DFT results

Crystal & Space group & System & Theory & Remark & Substitution energy [eV] \\
\hline
chalcopyrite zinc tin nitride & - & substitutional As on the N site, substituted fraction x = 1/16 & HSE & doubtful: it includes the strain energy of another functional's geometry & 1.4 \\
Pd2P & Fm-3m & substitutional Cu on the Pd site, substituted fraction x = 1/16 & r²SCAN+SOC & - & 0.5 \\
ZrSn4S7Se3 & P3m1 & substitutional P on the Se site (site 1 of 3), substituted fraction x = 1/9 & r²SCAN+D3(BJ) & - & 2.1 \\
AgCuHgGeTe4 & I-4 & Sb substituting for Ge, 1 in 4 & PET-OMat-S (machine-learned potential) & - & 0.6 \\
CV2 & P-3m1 & substitutional Fe on the vanadium site, substituted fraction x = 1/18 & MACE-MPA-0 (machine-learned potential) & - & 0.8 \\
RbCuO2 & C2/c & Ba substituting for Rb, 1 in 8 & LDA & doubtful: it includes the strain energy of another functional's geometry & -2.7 \\
AgInSn & F-43m & Ga substituting for In, 1 in 8 & LDA & doubtful: it includes the strain energy of another functional's geometry & 0.2 \\
SrBi2O4 & C2/m & substitutional Lu on the Sr site, substituted fraction x = 1/4 & r²SCAN+D3(BJ)-ATM & - & -0.6 \\
A15 Ta3Au & Pm-3n & substitutional As on the Au site, substituted fraction x = 1/8 & AM05 & doubtful: it includes the strain energy of another functional's geometry & -0.7 \\
MgRh3In2 & P4/mmm & substitutional Pb on the In site, substituted fraction x = 1/8 & LDA & doubtful: it includes the strain energy of another functional's geometry & 1.2 \\
potassium hexafluorotechnetate(IV) & P-3 & substitutional Na on the K site, substituted fraction x = 1/6 & OFR2 & doubtful: it includes the strain energy of another functional's geometry & 0.7 \\
Ti2Ga & Cmcm & substitutional Hf on the Ti site (next to 4 Ga and 8 Ti), substituted fraction x = 1/24 & GGA-PBEsol & - & 0.5 \\
EuLaI4 & C2/c & Te substituting for I (site 2 of 2), 1 in 16 & SevenNet-l3i5 (machine-learned potential) & - & -0.1 \\
Ge3N4 & P31c & Mn substituting for Ge (site 2 of 2), 1 in 12 & MACE-MPA-0 (machine-learned potential) & - & 0.8 \\
Ca2Cu4SiGe & P-3m1 & substitutional Li on the Cu site (next to 3 Cu and 3 Si), substituted fraction x = 1/16 & GGA-PBEsol & - & 0.1 \\
Hf3Ir2Au3 & P-62m & substitutional Cd on the Au site, substituted fraction x = 1/9 & r²SCAN & - & 0.4 \\
Y5PtSe4 & Fmmm & substitutional S on the Se site (site 1 of 2), substituted fraction x = 1/12 & r²SCAN & - & -0.4 \\
Sc2MoAl3 & R-3m & Nb substituting for Sc, 1 in 16 & r²SCAN & - & 0.6 \\
Ni5O8 & R-3m & substitutional F on the O site (3-fold site), substituted fraction x = 1/16 & GGA-PBEsol & doubtful & -0.7 \\
MgZnSn & Cmc21 & substitutional Cd on the Zn site, substituted fraction x = 1/8 & LDA & doubtful: it includes the strain energy of another functional's geometry & 0.1 \\
In8PAs7 & Cm & substitutional Se on the As site (site 4 of 7), substituted fraction x = 1/21 & N12 & doubtful: it includes the strain energy of another functional's geometry & -0.1 \\
BaZnPb & P63/mmc & substitutional Mg on the Zn site, substituted fraction x = 1/8 & GGA-PBEsol & - & 0.0 \\
Pt5Cu2Ga & Pbam & Pd substituting for Cu, 1 in 8 & r²SCAN & - & 0.3 \\
Ga2Al4AsSb5 & Pmm2 & substitutional Pb on the Ga site, substituted fraction x = 1/8 & HSE & doubtful: it includes the strain energy of another functional's geometry & 1.6 \\